PET-MAD-S 1.6+D3(BJ) (machine-learned potential) run on InAl₃Sb₂As₂ (Cm, No. 8), -1.6% biaxial strain parallel to (010) finished: energy relative to the unstrained cell = 4.902 meV/atom, mean in-plane stress, positive in tension = -1.857 GPa
PBEsol run on Cs3RbBr4 (Cmmm) (remark: doubtful) finished: hole mass (harmonic mean over directions) = 1.370 m_e
r2SCAN+SOC run on Cs₄ZnSb₂ (R3̄m, No. 166) finished: formation energy = -0.60 eV per atom
HSE12 run on NaLiBe2Bi2 (P-3m1) finished: calculated smallest direct gap = 1.260 eV
PBEsol run on w-boron nitride (P6₃mc, No. 186) finished: static dielectric constant = 6.8; vs measured: BN (phase not stated): static permittivity 7.1
PBEsol+DMFT run on L10 MnNi finished: largest lasting moment of a d shell in the paramagnet = 3.631 μB, largest instantaneous moment of a d shell = 3.764 μB
PBEsol run on ZrTiGeSi3 (C2) finished: bulk modulus = 139 GPa
LDA run on TaCo₂Al (P4/mmm, No. 123) finished: density of states within about 0.2 eV of the Fermi level = 0.685 states/eV per atom, mean Fermi velocity = 3.885 10⁵ m/s, shear modulus (Hill average) = 101.9 GPa, Young's modulus (Hill average) = 266.8 GPa, elastic constant C11 = 350.1 GPa, elastic constant C12 = 165.0 GPa
r2SCAN run on V₄CrNi (P4/mmm, No. 123) finished: lowest optical phonon at the zone centre (negative if imaginary) = 104.5 cm⁻¹
LDA run on Ca₂La₄Mn₂ON (I4/mmm, No. 139) (remark: doubtful: it includes the strain energy of another functional's geometry) finished: formation energy = -0.58 eV per atom
HSE06+D3 run on HfAs₂O₆F₂ (P3̄m1, No. 164), lattice fixed to that of HfP₂O₆F₂ finished: mean distance to the nearest neighbour = 1.679 Å, mean distance from the As site to its 4 nearest neighbours = 1.650 Å
r2SCAN run on RhCuAl₆ (P4/mmm, No. 123) finished: density of states within about 0.2 eV of the Fermi level = 0.381 states/eV per atom